First-principles data

Na at an Hf site in a-Hf41Si11N48, sample mean, one value per site by PBEsol on r²SCAN geometries (remark: not checked against measurements; a learned potential made the glass; only 2 sites gave a value; sites were chosen for an easy hop of the host's atom) => migration barrier into a neighboring Hf vacancy 0.32 eV, ΔQ relative to Hf self-diffusion (ΔE_m − E_b, vacancy mechanism, E_b > 0 for attraction) -0.95 eV